Calculated properties

Within DFT-r2SCAN, an O atom (bonded to 2 Ga and 1 Zn at 1.83 to 2.08 Å) in amorphous InGaZnO4 of low density (5.24 g/cm³) (defect-free, quenched sample 7) (remark: such values missed their lab check; a learned potential made the glass) is found to have a C_Q (e²qQ/h) of ¹⁷O of 4.70 MHz and an EFG asymmetry parameter η of 0.67.
An O atom (bonded to 4 In; 3.65 Å from the defect) at an O vacancy (charge +2; the missing O was bonded to 2 In and 2 Zn; nearest metals Zn at 2.3 Å, In at 2.6 Å, Zn at 2.8 Å, In at 2.8 Å and Ga at 3.1 Å) in non-crystalline In–Ga–Zn oxide with [In]:[Ga]:[Zn] = 5:1:3 was studied in LAK on r2SCAN geometries (remark: such values missed their lab check; a learned potential made the glass; includes a lasting rearrangement of the glass), where its C_Q (e²qQ/h) of ¹⁷O equals -1.14 MHz.